Simulation summary

Calculations on As$_8$Te$_3$ (No. 166) ((0001) plane strained biaxially by -1.5%) with BEEF-vdW yield a mean density of states in a window of roughly ±0.4 eV centred on E$_F$ of 0.204 states/eV per atom.